Simulation summary

LaSn2Se2I3 in Cmcm | HSE06 | calculated VBM–CBM gap: 1.93 eV
Sn2GeO6 in P-421m | HSE06 | calculated VBM–CBM gap: 2.89 eV
AsSeCl in P21/c | r2SCAN+rVV10 | calculated VBM–CBM gap: 1.84 eV
Ba4AgTa3O12 in Im-3m | HSE06 | calculated VBM–CBM gap: 2.32 eV